Simulation summary

DFT (LDA) predicts that HfSeTe [P-3m1] (remark: doubtful: it includes the strain energy of another functional's geometry) has a formation energy of -1.05 eV/atom.
MACE-MPA-0 (machine-learned potential) predicts that Hf3Nb3Si2 [R-3] (2 + 2 superlattice) has a formation energy of -0.37 eV/atom.
PET-OMat-S (machine-learned potential) gives MnPd4Cu3 intermetallic [#123] a formation energy of -0.19 eV/atom.
PET-OMAD-S (machine-learned potential) gives TiNbPd4Al2 intermetallic [#187] (superlattice period 1 + 1) a formation energy of -0.61 eV/atom.
PET-OMat-S (machine-learned potential) predicts that CdSnSe (cadmium tin selenide) [#67] has a formation energy of -0.23 eV/atom.
DFT-PBEsol gives XA-type Fe2CoSi a formation energy of -0.43 eV/atom.
DFT-PBEsol predicts that Sr4CdInSi2 (strontium cadmium indium silicide) [#25] (superlattice period 1 + 1) has a formation energy of -0.39 eV/atom.
DFT-PBEsol predicts that ZnSnTe2 (zinc tin telluride) [#164] (superlattice period 3 + 3) has a formation energy of -0.21 eV/atom.